According to r2SCAN+D3(BJ), a two-dimensional (2D) nanosheet of MoW2S3Te3 (remark: doubtful: the cell and its end members may not have kept one structure) has an energy of mixing from WSTe and MoSTe as such sheets of -2.935 meV/atom.